Task: estimate the DFT (r2SCAN) result for an oxygen interstitial (O(i)) in Ti5NbC4 (space group No. 12).
Answer: O binding energy (one added atom) 6.25 eV, relaxation volume of one O interstitial -0.6 Å^3 and change in total magnetization of the cell upon insertion of one O atom -1.71 Bohr magnetons

Q: What does r2SCAN+U give for GeVO4 (space group No. 109)?
A: The OH adsorption free energy is 0.39 eV, the oxygen evolution overpotential η is 1.51 V, the ΔG(OH* → O*) is 0.71 eV and the distance of the descriptor ΔG(*O) − ΔG(*OH) from 1.6 eV is 0.89 eV.

Q: What does the study of a defect (r2SCAN, against HSE06's band edges) give for a substitutional iron impurity at the germanium site (FeGe) in α-Ga4GeO8?
A: The ΔHf of the defect at EF = E_VBM + Eg/2 in its most favorable growth limit is 0.95 eV.

Task: estimate the r2SCAN+rVV10 result for Fe3Ni3B2 (space group No. 4).
Answer: minimum site-exchange energy of two unlike atoms -0.17 eV

Task: estimate the r2SCAN+rVV10 result for Bi4SeS5 (space group C2/m).
Answer: incompressibility 33 GPa

Q: What does DFT (r2SCAN) give for PrRu2B (space group Pnma)?
A: The mean atomic volume is 16 Å^3/atom.

Task: estimate the DFT (r2SCAN) result for Cu8Zn2Si (space group No. 12).
Answer: incompressibility 153 GPa

Task: estimate the DFT (r2SCAN) result for antiperovskite Dy3InN(210) surface.
Answer: E_surf 1.5 J/m^2